Calculated properties

Crystal  Symmetry  Functional  Result
TlBa2NpF8  I-4m2, #119  DFT (r2SCAN)  minimum Np–F interatomic distance 2.44 Å; minimum Ba–F interatomic distance 2.68 Å; minimum Tl–F interatomic distance 2.80 Å
La2NiRu  Amm2, #38  DFT (r2SCAN)  Ru 4d orbital occupancy per atom 7.5; normalized first moment of the occupied Ru 4d projected density of states about EF -1.65 eV
HfZnGe  P4/nmm  DFT (r2SCAN)  average QTAIM charge of Hf 1.36 e; average QTAIM charge of Zn 0.01 e; average QTAIM charge of Ge -1.37 e
LaCoIr  C2/m, #12  DFT (r2SCAN)  elastic stiffness constant C11 201 GPa; elastic stiffness constant C12 131 GPa; elastic stiffness constant C13 88.3 GPa; elastic stiffness constant C22 207 GPa; elastic stiffness constant C23 88.7 GPa; elastic stiffness constant C33 163 GPa